Computed values

Crystal; Case; Functional; Remark; Zero-point correction to the adsorption energy before reaction [eV]
amorphous HfO₂ with 6.7 OH/nm²; reaction O-H* + TaCl5 → O-TaCl4* + HCl (first ligand exchange), in-plane supercell area 1.19 nm²; r2SCAN+rVV10; "one patch of a glass that a learned potential made; other bonds change too"; 0.07
hydroxylated bixbyite In2O3(111), with 3.4 bridging OH per nm²; reaction OH* + phenol → OPh* + H2O (surface group's replacement), 1.78 nm² cell; r2SCAN+rVV10; -; -0.01
β-Si₃N₄(101̄0) with surface group densities of 4.5 nm⁻² for NH₂ and 4.5 nm⁻² for NH; etch step (*N)3Si(NH2) + HCl(g) → (*N)2SiCl(NH2) + *NH (HCl breaking the Si-N back bond), A_cell = 1.32 nm²; r2SCAN+rVV10; a proton is already shared or passed in the adsorbed state; 0.17